HfTaSi2 in Cmmm | DFT (LDA) | mean Fermi velocity: 5.218 10⁵ m/s
trigonal BaSi2, shear strain of +1.5% between the [11-20] and [0001] directions | PBE+D3 (remark: doubtful) | mean Fermi velocity: 5.808 10⁵ m/s
simple cubic Bi | DFT-PBE (remark: doubtful) | mean Fermi velocity: 15.88 10⁵ m/s
TiMoN2 in P-3m1, (0001)-plane biaxial strain: +1.5% | DFT-PBE | mean Fermi velocity: 3.189 10⁵ m/s | energy relative to the unstrained cell: 8.283 meV/atom | mean in-plane stress, positive in tension: 8.629 GPa
EuZnTe2 in R-3m | DFT-PBE | mean Fermi velocity: 1.287 10⁵ m/s | largest spin moment on one atom: 6.587 μB
B2 PdCu in Pm-3m | DFT-PBEsol | mean Fermi velocity: 3.686 10⁵ m/s | shear modulus (Hill average): 53.20 GPa | Young's modulus (Hill average): 145.6 GPa | elastic constant C11: 208.2 GPa | elastic constant C12: 172.2 GPa | elastic constant C44: 105.7 GPa
Cu3Au-type TiPt3, (110)-plane biaxial strain: -0.5% | DFT-PBE | mean Fermi velocity: 2.791 10⁵ m/s | energy relative to the unstrained cell: 0.991 meV/atom | mean in-plane stress, positive in tension: -2.161 GPa
Ag3Au in Pm-3m, keeping the Ag3In lattice | DFT-PBE (remark: doubtful) | mean Fermi velocity: 10.01 10⁵ m/s
Pt2O in P-3m1 | RPBE | mean Fermi velocity: 2.798 10⁵ m/s
NiAs-type MoN in P63/mmc | DFT (LDA) (remark: doubtful) | mean Fermi velocity: 3.719 10⁵ m/s
Ag in Fm-3m | DFT-PBEsol | mean Fermi velocity: 14.16 10⁵ m/s | shear modulus (Hill average): 34.57 GPa | Young's modulus (Hill average): 94.62 GPa | elastic constant C11: 144.5 GPa | elastic constant C12: 107.9 GPa | elastic constant C44: 52.84 GPa; vs lab value: shear modulus = 30.3 GPa (293 K, isotropic aggregate), Young's modulus = 75.8 GPa (fcc), C11 = 120 GPa (fcc, single crystal, 298 K), C12 = 89.4 GPa (single crystal), C44 = 44 GPa (fcc, single crystal)
La2ScTa in Pmm2 | DFT-PBE (remark: doubtful) | mean Fermi velocity: 2.425 10⁵ m/s
HgIn in P-6m2 | PBEsol+SOC (remark: doubtful) | mean Fermi velocity: 11.46 10⁵ m/s
2H-Au, (11-20)-plane biaxial strain: +0.8% | PBE+D3 | mean Fermi velocity: 12.41 10⁵ m/s | mean in-plane stress, positive in tension: 0.023 GPa
ZrNbMo2 in P2/m | PBE+U (remark: doubtful) | mean Fermi velocity: 4.437 10⁵ m/s
ZrAu in Pm-3m | DFT-PBEsol | mean Fermi velocity: 3.616 10⁵ m/s
HfN in P6_3/mmc | DFT-PBE (remark: doubtful) | mean Fermi velocity: 4.966 10⁵ m/s
TaAgCo2 in P4/mmm | DFT-PBEsol | mean Fermi velocity: 4.273 10⁵ m/s | shear modulus (Hill average): 108.0 GPa | Young's modulus (Hill average): 280.3 GPa | elastic constant C11: 352.9 GPa | elastic constant C12: 139.0 GPa | elastic constant C13: 196.5 GPa
CuS in C2/c | DFT-PBEsol (remark: doubtful: the k-mesh, or the interpolation on it, may be too coarse) | mean Fermi velocity: 5.713 10⁵ m/s
WMoN2 in P3m1, (10-10)-plane biaxial strain: +2% | DFT-r2SCAN (remark: doubtful) | mean Fermi velocity: 3.639 10⁵ m/s
Pd3Cu in Cmmm | DFT-PBE (remark: doubtful) | mean Fermi velocity: 3.356 10⁵ m/s
SrCuOS in Pmmm | BLYP | mean Fermi velocity: 5.336 10⁵ m/s
Na2CdPb in F-43m | PBE+D3(BJ) (remark: doubtful) | mean Fermi velocity: 7.392 10⁵ m/s
α-Mg, under 8 GPa | SCAN (remark: doubtful) | mean Fermi velocity: 9.023 10⁵ m/s